DFT results

rev-vdW-DF2 run on a-SiO2 (4.1 OH/nm²), band of the C-C stretch of CH bonded to two C and Ru (the lower in wavenumber of 2 such; one mode per cell) at the reacting site before the step O-H* + O-Ru(C5H5)* → (O)2Ru* + CpH (earlier: RuCp2 binds at O-H and loses Cp as CpH), computational cell 1.5 nm² in area (remark: not checked against measurements; one small patch, and a learned potential made the glass) finished: IR intensity per cell with the field normal to the surface = 0.4 km/mol